{"compound": "tetragonal SrZn2N2", "space_group": "I4_1/amd, #141", "method": "r²SCAN", "net magnetic moment μ [Bohr magnetons per atom]": 0.00}